PBEsol run on ordered ZnSiP0.5As1.5 (space group C2, No. 5), under biaxial strain of +2% in the (001) plane finished: E(ε) − E(0) = 7.512 meV per atom, direction-averaged in-plane stress σ_ip (positive for tension) = 2.857 GPa
r2SCAN run on IRb (space group P63/mmc, No. 194) finished: compression modulus = 11 GPa; vs experiment: IRb (Fm-3m): bulk modulus 10.532 GPa (isothermal)
SG4 run on AlC2N2Ti3 (space group P3m1, No. 156) finished: formation energy from the elements = -1.0 eV atom⁻¹
HSE06 run on Gd3OZr (space group P-4m2, No. 115) finished: compression modulus = 64 GPa
rVV10 run on Br2I2Pt (space group P2/m, No. 10) (remark: without LO-TO splitting) finished: highest-frequency Γ mode without LO–TO splitting = 186 1/cm
PBEsol run on Ni3Si2 (space group R-3m, No. 166) finished: mean atomic volume = 12 Å³ per atom
r2SCAN run on AlO3Y (space group P3m1, No. 156) finished: formation energy from the elements = -3.3 eV atom⁻¹; vs experiment: AlO3Y (perovskite, Pnma): formation enthalpy -1813.4 kJ/mol, or -3.7589 eV/atom (298 K)
PBEsol run on LiTlS (space group P3m1), +3.38% shear strain between [0001] and [1-100] finished: softest optical mode frequency at q = 0 (negative if unstable) = 106.0 1/cm, average high-frequency dielectric constant = 7.448, n_avg (long-wavelength limit, mean over directions) = 2.729
PET-MAD-S 1.6+D3(BJ) (machine-learned potential) run on Na8Se3S (space group Pm-3m) finished: Voigt–Reuss–Hill shear modulus = 17.06 GPa, E_Hill = 42.21 GPa, highest zone-center phonon frequency of the computed cell = 246.5 1/cm, alloy formation enthalpy from the Fm-3m parent compounds Na2S and Na2Se = 2.597 meV per atom, ν_H = 0.237, speed of sound (longitudinal, polycrystalline) = 4.390 km s⁻¹
r2SCAN run on GaAl2P3 (space group P3m1), at 1.5 GPa finished: calculated band-gap energy = 1.8 eV
SCAN+rVV10 run on GeZn2Zr (space group P4/mmm, No. 123) finished: DOS within ~0.2 eV of E_F = 0.278 states/eV per atom, ⟨v_F⟩ = 8.184 10⁵ m/s
MACE-MPA-0 (machine-learned potential) run on Ba2ClGaO3 (space group P4/nmm, No. 129) finished: Voigt–Reuss–Hill shear modulus = 35.38 GPa, E_Hill = 89.39 GPa, c11 = 108.3 GPa, c12 = 68.58 GPa, c13 = 35.98 GPa, c33 = 84.48 GPa
r2SCAN run on rock-salt InP (space group Fm-3m), -0.5% biaxial strain in the (110) plane finished: theoretical density = 5.872 g cm⁻³, average nearest-neighbor distance ⟨d_NN⟩ = 2.734 angstrom, shortest center-to-vertex distance in the P coordination polyhedron = 2.734 angstrom, longest P–X distance (X = first-shell neighbor) = 2.746 angstrom, lattice strain perpendicular to the (110) planes = 0.377 %; vs experiment: unstrained InP (F-43m): density 4.79 g/cm³ (theoretical density)
r2SCAN run on Cd3MgSeTe3 (space group Pmm2) finished: formation energy from the elements = -0.7 eV atom⁻¹
HSE06 run on Ir2RuSi2 (space group P-3m1, No. 164) finished: DOS within ~0.2 eV of E_F = 0.331 states/eV per atom, Voigt–Reuss–Hill shear modulus = 115.5 GPa, E_Hill = 302.4 GPa, c11 = 434.4 GPa, c12 = 192.8 GPa, c13 = 207.1 GPa
PET-MAD-S 1.6 (machine-learned potential) run on Ba3Bi4Cu2Mg2 (space group P-3m1, No. 164) finished: mean atomic volume = 32 Å³ per atom